Computed values

| compound | space group | theory | remark | mixing energy relative to Ca2Cu3O5 and Ca2Co3O5 in the Cmmm structure [meV per atom] |
|---|---|---|---|---|
| Ca2CoCu2O5 | Cmmm | r2SCAN | doubtful: the cell and its end members may not have kept one structure | -3.510 |